gallium arsenide, iridium in an interstitial position, charge -1, atom: As with 3 Ga at 2.43 Å, 2.2 Å from the defect; PBEsol ΔSCF on r²SCAN geometries (remark: such values missed their lab check; one k-point can split like atoms by about 0.3 eV); binding-energy shift of the As 3d photoemission peak from its position in the defect-free material -0.70 eV
CuAu-I ordered In0.5Ga0.5As, defect pair of an indium monovacancy and silicon substituting for indium, In and Ga in alternate (001) planes (the real alloy is mostly random), charge -2, atom: As with 1 Si at 2.39 Å and 2 Ga at 2.51 to 2.52 Å, 2.4 Å from the defect; PBEsol ΔSCF on r²SCAN geometries (remark: such values missed their lab check; one k-point can split like atoms by about 0.3 eV); binding-energy shift of the As 3d photoemission peak from its position in the defect-free material -0.47 eV
aluminum arsenide, defect pair of hydrogen in an interstitial position and an arsenic monovacancy, charge +2, atom: As with 4 Al at 2.40 to 2.50 Å, 4.0 Å from the defect; PBEsol ΔSCF on r²SCAN geometries (remark: such values missed their lab check; one k-point can split like atoms by about 0.3 eV); binding-energy shift of the As 3d photoemission peak from its position in the defect-free material 0.73 eV
Al2O3 on the As-terminated (001) face of GaAs, As atom (bonded to 2 Ga at 2.43 to 2.48 Å and 1 Al at 2.65 Å; 0.0 Å from the defect's centre; 0.5 Å into the GaAs from the interface) at an As dangling bond (backed by two Ga) (charge -1; 0.5 Å into the GaAs from the interface) in a stack; HSE06 ΔSCF (remark: atoms' shifts narrowly missed their lab check; one small model of the interface); As 3d BE shift vs. the same atom without the defect -1.22 eV
HfO2-covered GaAs(110), As atom (bonded to 3 Ga at 2.42 to 2.46 Å; 0.0 Å from the defect's centre; 0.7 Å into the GaAs from the interface) at an As dangling bond (backed by three Ga) (charge -1; 0.7 Å into the GaAs from the interface) in a stack; r²SCAN ΔSCF on HSE06 geometries (remark: atoms' shifts narrowly missed their lab check; one small model of the interface); As 3d BE shift vs. the same atom without the defect -1.26 eV
rutile GeO2 (P42/mnm), As on Ge's site next to a vacancy of O, charge -1, atom: As with 5 O at 1.94 to 2.01 Å, part of the defect; r²SCAN ΔSCF (remark: such values missed their lab check); As 3d XPS chemical shift vs. As on the Ge site (q = +1) -2.63 eV; initial-state contribution to the As 3d core-level shift relative to substitutional As on the Ge site in charge state +1 -2.91 eV; final-state relaxation contribution to the As 3d BE shift (reference: As on the Ge sublattice at charge +1) 0.28 eV